Calculated properties

Fr$_2$KV$_3$F$_{12}$ in R$\bar{3}$ by HSE -> calculated band gap 3.3 eV
BiU$_3$O$_4$ in P4/mmm by r2SCAN+U -> states at the Fermi level per eV per atom of its element (Bi 6s) 0.008, states at the Fermi level per eV per atom of its element (Bi 6p) 0.45, states at the Fermi level per eV per atom of its element (U 6d) 0.091, states at the Fermi level per eV per atom of its element (U 5f) 0.69, states at the Fermi level per eV per atom of its element (O 2p) 0.032
NiInIO6 in P42nm by r²SCAN -> electron mass (in the ab plane) 0.34 m_e, electron mass (along c) 0.30 m_e
LiV$_4$O$_{10}$ in P1 by r2SCAN+U -> mean electron effective mass 3.70 m_e